1. zincblende gallium phosphide [No. 216], Ga-site Mg complexed with H at an interstitial site (Mg_Ga–Hᵢ), charge -1, spin 1/2, about Cs symmetry, nucleus: Ga with 4 P at 2.32 to 2.37 Å, 7.76 Å from the atom with the most spin: r2SCAN on HSE06 geometries (remark: this charge is never the stable one; the isotropic part lacks core polarization; in a test radical the isotropic part was over 25% off the all-electron value) isotropic hf interaction constant a of ⁶⁹Ga 138 MHz, dipolar hyperfine coupling T(⁶⁹Ga) (A∥ = A_iso + 2T) 4.25 MHz